DFT results

Ti$_{3}$Cu$_{3}$N in Fd-3m
functional: r²SCAN
remark: metallic, and in good metals electrons carry most of the heat
Pugh's ratio B/G: 2.15
compressional wave velocity: 6.57 km s⁻¹
transverse elastic wave velocity v$_{t}$: 3.52 km s⁻¹
average sound speed v$_{avg}$: 3.93 km s⁻¹
Debye temperature: 506 K
minimum lattice contribution to the thermal conductivity: 1.4 W/mK

CsBa$_{2}$Br$_{5}$ in P2$_{1}$/c
functional: r2SCAN+rVV10
Pugh's ratio B/G: 2.03
compressional wave velocity: 2.71 km s⁻¹
transverse elastic wave velocity v$_{t}$: 1.48 km s⁻¹
average sound speed v$_{avg}$: 1.65 km s⁻¹
Debye temperature: 148 K
minimum lattice contribution to the thermal conductivity: 0.29 W/mK

wurtzite-stannite Ag2ZnGeS4
functional: r²SCAN
Pugh's ratio B/G: 3.22
compressional wave velocity: 4.41 km s⁻¹
transverse elastic wave velocity v$_{t}$: 2.07 km s⁻¹
average sound speed v$_{avg}$: 2.33 km s⁻¹
Debye temperature: 249 K
minimum lattice contribution to the thermal conductivity: 0.62 W/mK

Ba$_{2}$HfSe$_{4}$ in I4/mmm
functional: r2SCAN+rVV10
Pugh's ratio B/G: 1.99
compressional wave velocity: 3.92 km s⁻¹
transverse elastic wave velocity v$_{t}$: 2.15 km s⁻¹
average sound speed v$_{avg}$: 2.40 km s⁻¹
Debye temperature: 228 K
minimum lattice contribution to the thermal conductivity: 0.47 W/mK

SrMgNiZn$_{2}$ in Imm2
functional: r²SCAN
remark: metallic, and in good metals electrons carry most of the heat
Pugh's ratio B/G: 2.53
compressional wave velocity: 3.99 km s⁻¹
transverse elastic wave velocity v$_{t}$: 2.03 km s⁻¹
average sound speed v$_{avg}$: 2.28 km s⁻¹
Debye temperature: 249 K
minimum lattice contribution to the thermal conductivity: 0.60 W/mK

Ca3Ni2Pt7 in R-3m
functional: r²SCAN
remark: metallic, and in good metals electrons carry most of the heat
Pugh's ratio B/G: 2.32
compressional wave velocity: 4.37 km s⁻¹
transverse elastic wave velocity v$_{t}$: 2.28 km s⁻¹
average sound speed v$_{avg}$: 2.56 km s⁻¹
Debye temperature: 293 K
minimum lattice contribution to the thermal conductivity: 0.74 W/mK

Zr$_{3}$NbBi in C2/m
functional: r²SCAN
remark: metallic, and in good metals electrons carry most of the heat
Pugh's ratio B/G: 2.21
compressional wave velocity: 4.40 km s⁻¹
transverse elastic wave velocity v$_{t}$: 2.34 km s⁻¹
average sound speed v$_{avg}$: 2.61 km s⁻¹
Debye temperature: 274 K
minimum lattice contribution to the thermal conductivity: 0.63 W/mK

Y$_{3}$Cu$_{4}$Zn$_{2}$ in Amm2
functional: r²SCAN
remark: metallic, and in good metals electrons carry most of the heat
Pugh's ratio B/G: 2.76
compressional wave velocity: 4.39 km s⁻¹
transverse elastic wave velocity v$_{t}$: 2.17 km s⁻¹
average sound speed v$_{avg}$: 2.44 km s⁻¹
Debye temperature: 275 K
minimum lattice contribution to the thermal conductivity: 0.70 W/mK

YP$_{3}$O$_{9}$ (yttrium polyphosphate) in C222$_{1}$
functional: r²SCAN
Pugh's ratio B/G: 2.11
compressional wave velocity: 6.40 km s⁻¹
transverse elastic wave velocity v$_{t}$: 3.45 km s⁻¹
average sound speed v$_{avg}$: 3.85 km s⁻¹
Debye temperature: 492 K
minimum lattice contribution to the thermal conductivity: 1.4 W/mK

TaMo$_{2}$ in I4/mmm
functional: r²SCAN
remark: metallic, and in good metals electrons carry most of the heat
Pugh's ratio B/G: 2.19
compressional wave velocity: 5.68 km s⁻¹
transverse elastic wave velocity v$_{t}$: 3.03 km s⁻¹
average sound speed v$_{avg}$: 3.38 km s⁻¹
Debye temperature: 397 K
minimum lattice contribution to the thermal conductivity: 1.0 W/mK

Nd4V5Si4O22 in P-1
functional: r2SCAN+U
Pugh's ratio B/G: 2.04
compressional wave velocity: 7.23 km s⁻¹
transverse elastic wave velocity v$_{t}$: 3.94 km s⁻¹
average sound speed v$_{avg}$: 4.39 km s⁻¹
Debye temperature: 577 K
minimum lattice contribution to the thermal conductivity: 1.6 W/mK

Ca$_{4}$SbPO in I4mm
functional: r²SCAN
Pugh's ratio B/G: 1.39
compressional wave velocity: 5.77 km s⁻¹
transverse elastic wave velocity v$_{t}$: 3.50 km s⁻¹
average sound speed v$_{avg}$: 3.86 km s⁻¹
Debye temperature: 400 K
minimum lattice contribution to the thermal conductivity: 0.86 W/mK

Ag$_{2}$CdSnTe$_{4}$ in I-42m
functional: r2SCAN+rVV10
Pugh's ratio B/G: 3.51
compressional wave velocity: 3.20 km s⁻¹
transverse elastic wave velocity v$_{t}$: 1.46 km s⁻¹
average sound speed v$_{avg}$: 1.64 km s⁻¹
Debye temperature: 152 K
minimum lattice contribution to the thermal conductivity: 0.33 W/mK

YSc$_{2}$Ga$_{4}$ in Immm
functional: r²SCAN
remark: metallic, and in good metals electrons carry most of the heat
Pugh's ratio B/G: 1.46
compressional wave velocity: 5.43 km s⁻¹
transverse elastic wave velocity v$_{t}$: 3.25 km s⁻¹
average sound speed v$_{avg}$: 3.59 km s⁻¹
Debye temperature: 392 K
minimum lattice contribution to the thermal conductivity: 0.89 W/mK

Gd6MoO12 in R-3
functional: r²SCAN
Pugh's ratio B/G: 2.23
compressional wave velocity: 5.58 km s⁻¹
transverse elastic wave velocity v$_{t}$: 2.95 km s⁻¹
average sound speed v$_{avg}$: 3.30 km s⁻¹
Debye temperature: 407 K
minimum lattice contribution to the thermal conductivity: 1.1 W/mK

NbV$_{6}$Sn$_{6}$ in P6/mmm
functional: r²SCAN
remark: metallic, and in good metals electrons carry most of the heat
Pugh's ratio B/G: 1.32
compressional wave velocity: 5.37 km s⁻¹
transverse elastic wave velocity v$_{t}$: 3.29 km s⁻¹
average sound speed v$_{avg}$: 3.63 km s⁻¹
Debye temperature: 412 K
minimum lattice contribution to the thermal conductivity: 0.96 W/mK

MgGeN$_{2}$ (magnesium germanium nitride) in I-42d
functional: r²SCAN
Pugh's ratio B/G: 1.88
compressional wave velocity: 7.95 km s⁻¹
transverse elastic wave velocity v$_{t}$: 4.44 km s⁻¹
average sound speed v$_{avg}$: 4.94 km s⁻¹
Debye temperature: 647 K
minimum lattice contribution to the thermal conductivity: 1.8 W/mK

W$_{2}$Pd$_{3}$Pt$_{4}$ in C2/m
functional: r²SCAN
remark: metallic, and in good metals electrons carry most of the heat
Pugh's ratio B/G: 2.38
compressional wave velocity: 4.87 km s⁻¹
transverse elastic wave velocity v$_{t}$: 2.53 km s⁻¹
average sound speed v$_{avg}$: 2.83 km s⁻¹
Debye temperature: 342 K
minimum lattice contribution to the thermal conductivity: 0.91 W/mK

Ba2SrAl in P4/mmm
functional: r²SCAN
remark: metallic, and in good metals electrons carry most of the heat
Pugh's ratio B/G: 1.48
compressional wave velocity: 2.84 km s⁻¹
transverse elastic wave velocity v$_{t}$: 1.70 km s⁻¹
average sound speed v$_{avg}$: 1.88 km s⁻¹
Debye temperature: 154 K
minimum lattice contribution to the thermal conductivity: 0.26 W/mK

ordered Mg$_{4.5}$Zn$_{0.5}$Ga in P4/mmm
functional: r²SCAN
remark: metallic, and in good metals electrons carry most of the heat
Pugh's ratio B/G: 1.88
compressional wave velocity: 5.23 km s⁻¹
transverse elastic wave velocity v$_{t}$: 2.92 km s⁻¹
average sound speed v$_{avg}$: 3.25 km s⁻¹
Debye temperature: 357 K
minimum lattice contribution to the thermal conductivity: 0.84 W/mK

TaNb$_{2}$B$_{6}$ in P6/mmm
functional: r²SCAN
remark: metallic, and in good metals electrons carry most of the heat
Pugh's ratio B/G: 1.42
compressional wave velocity: 8.23 km s⁻¹
transverse elastic wave velocity v$_{t}$: 4.96 km s⁻¹
average sound speed v$_{avg}$: 5.49 km s⁻¹
Debye temperature: 780 K
minimum lattice contribution to the thermal conductivity: 2.3 W/mK

BaIr$_{2}$GeP in I4mm
functional: r²SCAN
remark: metallic, and in good metals electrons carry most of the heat
Pugh's ratio B/G: 1.80
compressional wave velocity: 4.09 km s⁻¹
transverse elastic wave velocity v$_{t}$: 2.31 km s⁻¹
average sound speed v$_{avg}$: 2.57 km s⁻¹
Debye temperature: 277 K
minimum lattice contribution to the thermal conductivity: 0.64 W/mK

Ag$_{2}$ZnAl$_{3}$ in P6$_{3}$/mmc
functional: r²SCAN
remark: metallic, and in good metals electrons carry most of the heat
Pugh's ratio B/G: 3.81
compressional wave velocity: 4.58 km s⁻¹
transverse elastic wave velocity v$_{t}$: 2.02 km s⁻¹
average sound speed v$_{avg}$: 2.28 km s⁻¹
Debye temperature: 269 K
minimum lattice contribution to the thermal conductivity: 0.75 W/mK

SrGaP in Pnma
functional: r²SCAN
remark: metallic, and in good metals electrons carry most of the heat
Pugh's ratio B/G: 1.51
compressional wave velocity: 4.72 km s⁻¹
transverse elastic wave velocity v$_{t}$: 2.80 km s⁻¹
average sound speed v$_{avg}$: 3.10 km s⁻¹
Debye temperature: 319 K
minimum lattice contribution to the thermal conductivity: 0.69 W/mK

Ti$_{4}$ZnAl$_{11}$ in P4mm
functional: r²SCAN
remark: metallic, and in good metals electrons carry most of the heat
Pugh's ratio B/G: 1.26
compressional wave velocity: 7.99 km s⁻¹
transverse elastic wave velocity v$_{t}$: 4.97 km s⁻¹
average sound speed v$_{avg}$: 5.47 km s⁻¹
Debye temperature: 654 K
minimum lattice contribution to the thermal conductivity: 1.6 W/mK

SrAu$_{3}$Bi$_{3}$ in P6$_{3}$/m
functional: r2SCAN+rVV10
remark: metallic, and in good metals electrons carry most of the heat
Pugh's ratio B/G: 3.26
compressional wave velocity: 2.60 km s⁻¹
transverse elastic wave velocity v$_{t}$: 1.22 km s⁻¹
average sound speed v$_{avg}$: 1.37 km s⁻¹
Debye temperature: 136 K
minimum lattice contribution to the thermal conductivity: 0.31 W/mK

Sc$_{6}$AgTe$_{2}$ in Pnma
functional: r²SCAN
remark: metallic, and in good metals electrons carry most of the heat
Pugh's ratio B/G: 1.81
compressional wave velocity: 5.00 km s⁻¹
transverse elastic wave velocity v$_{t}$: 2.82 km s⁻¹
average sound speed v$_{avg}$: 3.14 km s⁻¹
Debye temperature: 326 K
minimum lattice contribution to the thermal conductivity: 0.72 W/mK

Sr$_{3}$Si$_{2}$As$_{4}$ in C2/c
functional: r2SCAN+rVV10
Pugh's ratio B/G: 1.47
compressional wave velocity: 4.65 km s⁻¹
transverse elastic wave velocity v$_{t}$: 2.78 km s⁻¹
average sound speed v$_{avg}$: 3.07 km s⁻¹
Debye temperature: 306 K
minimum lattice contribution to the thermal conductivity: 0.64 W/mK

LaAg$_{2}$Al$_{10}$ in Fmmm
functional: r²SCAN
remark: metallic, and in good metals electrons carry most of the heat
Pugh's ratio B/G: 2.20
compressional wave velocity: 5.57 km s⁻¹
transverse elastic wave velocity v$_{t}$: 2.97 km s⁻¹
average sound speed v$_{avg}$: 3.31 km s⁻¹
Debye temperature: 377 K
minimum lattice contribution to the thermal conductivity: 0.94 W/mK

CuAu4ZnAl2 in R-3m
functional: r²SCAN
remark: metallic, and in good metals electrons carry most of the heat
Pugh's ratio B/G: 5.41
compressional wave velocity: 3.74 km s⁻¹
transverse elastic wave velocity v$_{t}$: 1.44 km s⁻¹
average sound speed v$_{avg}$: 1.63 km s⁻¹
Debye temperature: 195 K
minimum lattice contribution to the thermal conductivity: 0.59 W/mK

Ca$_{3}$Fe$_{2}$O$_{6}$ in I4/mmm
functional: r2SCAN+U
Pugh's ratio B/G: 2.40
compressional wave velocity: 7.23 km s⁻¹
transverse elastic wave velocity v$_{t}$: 3.74 km s⁻¹
average sound speed v$_{avg}$: 4.19 km s⁻¹
Debye temperature: 537 K
minimum lattice contribution to the thermal conductivity: 1.5 W/mK

HfTi$_{8}$ in I4/mmm
functional: r²SCAN
remark: metallic, and in good metals electrons carry most of the heat
Pugh's ratio B/G: 2.73
compressional wave velocity: 5.32 km s⁻¹
transverse elastic wave velocity v$_{t}$: 2.64 km s⁻¹
average sound speed v$_{avg}$: 2.96 km s⁻¹
Debye temperature: 337 K
minimum lattice contribution to the thermal conductivity: 0.86 W/mK